Computed values

Within r2SCAN+U and HSE06, magnesium vanadium oxide (Mg3VO4) in P2/c, No. 13 is found to have an ε(0) of 9.

Within r²SCAN, ZnH4C4O4 (zinc succinate) in C2/c, No. 15 is found to have an ε(0) of 4.

Within r2SCAN+U and PBEsol+U, UNCl (uranium nitride chloride) in P4/nmm, No. 129 is found to have an ε(0) of 34.

Li2In2GeS6 in Cc, No. 9 was studied in r²SCAN, where its ε(0) equals 9.